First-principles data

SW2 (P4/nmm, #129) by r2SCAN+D3(BJ) → electronic density of states near the Fermi level (within about 0.2 eV) 0.536 states/eV per atom
CuGeIn2Sr (I4mm, #107), constrained to the SrAuIn2Ge lattice by PBEsol → electronic density of states near the Fermi level (within about 0.2 eV) 0.243 states/eV per atom
ZnInF6 (R-3) by LDA → electronic density of states near the Fermi level (within about 0.2 eV) 0.953 states/eV per atom
AuScZn2 (I4/mmm, #139), constrained to the ScIrZn2 lattice by r2SCAN+SOC → electronic density of states near the Fermi level (within about 0.2 eV) 0.396 states/eV per atom, mean Fermi velocity ⟨vF⟩ 4.968 10⁵ m/s